Computed values

Compound	System	Theory	Remark	Bond dissociation energy D_0 [eV]
gas-phase dissociation AlMe2(O2CH) → AlMe(O2CH) + CH3	-	CCSD(T)//ωB97X-D3(BJ)	not checked against measurements	3.70
the gas-phase dissociation Si(OtBu)2 → Si(OtBu) + OtBu	-	r²SCAN-D4//ωB97X-D3(BJ)	not checked against measurements	4.55
reaction Mo(C6H6)(g) → Mo(g) + C6H6(g)	-	CCSD(T)//ωB97X-D3(BJ)	not checked against measurements; some of this molecule's thresholds have a large triples correction	1.31
splitting of a free AlHI2 molecule into neutral AlHI and I fragments	-	PBE0-D3(BJ)//ωB97X-D3(BJ)	not checked against measurements	3.42
splitting of a free SiH3(NH2) molecule into neutral SiH2(NH2) and H fragments	-	PBE0-D3(BJ)//ωB97X-D3(BJ)	not checked against measurements	3.63
the gas-phase dissociation Me-amd → CH3NC(CH3)N + CH3	parent molecule: the neutral radical of the N,N'-dimethylacetamidinato ligand	PBE0-D3(BJ)//ωB97X-D3(BJ)	not checked against measurements	3.13
splitting of a free ZrF3Cl molecule into neutral ZrF3 and Cl fragments	-	CCSD(T)//ωB97X-D3(BJ)	not checked against measurements	5.08
splitting of a free ZrCl2(OH)2 molecule into neutral ZrCl(OH)2 and Cl fragments	-	r²SCAN-D4//ωB97X-D3(BJ)	not checked against measurements	5.07
the gas-phase dissociation Nb(NtBu)H → NbH + NtBu	-	r²SCAN-D4//ωB97X-D3(BJ)	not checked against measurements	5.24
gas-phase dissociation SnMe3I → SnMe2I + CH3	-	CCSD(T)//ωB97X-D3(BJ)	not checked against measurements	2.92
gas-phase dissociation InHMe2 → InHMe + CH3	-	r²SCAN-D4//ωB97X-D3(BJ)	not checked against measurements	2.45
gas-phase dissociation BH(NMe2)2 → B(NMe2)2 + H	-	CCSD(T)//ωB97X-D3(BJ)	not checked against measurements	4.51
reaction MnI(g) → Mn(g) + I(g)	-	CCSD(T)//ωB97X-D3(BJ)	not checked against measurements; includes a large, rough spin-orbit shift	2.15
vapor-phase GaH3(C2H4) splitting into neutral GaH3 and C2H4 fragments	-	PBE0-D3(BJ)//ωB97X-D3(BJ)	not checked against measurements	0.39
the gas-phase dissociation AcOEt → CH3CH2OCO + CH3	parent molecule: ethyl acetate	CCSD(T)//ωB97X-D3(BJ)	not checked against measurements	3.98
gas-phase dissociation PH2(NHtBu) → PH(NHtBu) + H	-	ωB97M-V//ωB97X-D3(BJ)	not checked against measurements	3.19
gas-phase dissociation SnCl3(NEtMe) → SnCl2(NEtMe) + Cl	-	ωB97M-V//ωB97X-D3(BJ)	not checked against measurements	3.31
the gas-phase dissociation YI3 → YI2 + I	-	r²SCAN-D4//ωB97X-D3(BJ)	not checked against measurements	3.93
gas-phase dissociation Hf(NMe2)3(OMe) → Hf(NMe2)3 + OCH3	-	ωB97M-V//ωB97X-D3(BJ)	not checked against measurements	5.30
reaction W(NH2)(g) → W(g) + NH2(g)	-	PBE0-D3(BJ)//ωB97X-D3(BJ)	not checked against measurements; includes a large, rough spin-orbit shift; a ground state's spin is unsure	3.46
gas-phase dissociation iPr → C3H6 + H	parent molecule: isopropyl radical	B2GP-PLYP-D3(BJ)//ωB97X-D3(BJ)	not checked against measurements	1.52
splitting of a free NHCl2 molecule into neutral NCl2 and H fragments	-	ωB97M-V//ωB97X-D3(BJ)	not checked against measurements	3.38
gas-phase dissociation SiMe3(SMe) → SiMe3 + SMe	-	B2GP-PLYP-D3(BJ)//ωB97X-D3(BJ)	not checked against measurements	3.81
vapor-phase TaCl4(O2CH) splitting into neutral TaCl4 and O2CH fragments	-	PBE0-D3(BJ)//ωB97X-D3(BJ)	not checked against measurements	4.06
vapor-phase Sb(OH)2 splitting into neutral Sb(OH) and OH fragments	-	r²SCAN-D4//ωB97X-D3(BJ)	not checked against measurements	3.33
gas-phase dissociation cod → C8H11 (SMILES [CH]1/C=C\CC/C=C\C1) + H	parent molecule: 1,5-cyclooctadiene	B2GP-PLYP-D3(BJ)//ωB97X-D3(BJ)	not checked against measurements	3.57
gas-phase dissociation WF5(NHMe) → WF5 + NHMe	-	r²SCAN-D4//ωB97X-D3(BJ)	not checked against measurements	3.43
gas-phase dissociation Se(NMe2)2 → Se(NMe2) + NMe2	-	CCSD(T)//ωB97X-D3(BJ)	not checked against measurements	1.90
vapor-phase Mo(C2H4)(CO)5 splitting into neutral Mo(CO)5 and C2H4 fragments	-	ωB97M-V//ωB97X-D3(BJ)	not checked against measurements	1.18
splitting of a free SeBr4 molecule into neutral SeBr3 and Br fragments	-	B2GP-PLYP-D3(BJ)//ωB97X-D3(BJ)	not checked against measurements	1.24
splitting of a free RuHCl3 molecule into neutral RuHCl2 and Cl fragments	-	r²SCAN-D4//ωB97X-D3(BJ)	not checked against measurements; a ground state's spin is unsure	2.65
splitting of a free GeH(OH)3 molecule into neutral Ge(OH)3 and H fragments	-	ωB97M-V//ωB97X-D3(BJ)	not checked against measurements	3.48